First-principles data

Task: estimate the HSE06 result for a neutral Si vacancy in Cr5MnSi2 (P-4m2) (32-atom cell).
Answer: electronic DOS in a window of about ±0.4 eV centered on the Fermi energy 0.524 states/eV per atom